Calculated properties

Calculations on Ta2CN [P4/mmm] with DFT-r2SCAN yield a volume of 10.8 Å³/atom.
Calculations on LuDy6Pr17O36 [P1] with DFT-r2SCAN (remark: 4f moments left out) yield a magnetic moment of 0.00 μB/atom.
With DFT-r2SCAN, we obtain for Ca4Se3 [R-3m] a volume of 29.0 Å³/atom.
With DFT-r2SCAN, we obtain for Ga2Co3 [R-3m] an energy of the cheapest swap of two unlike atoms of 1.07 eV.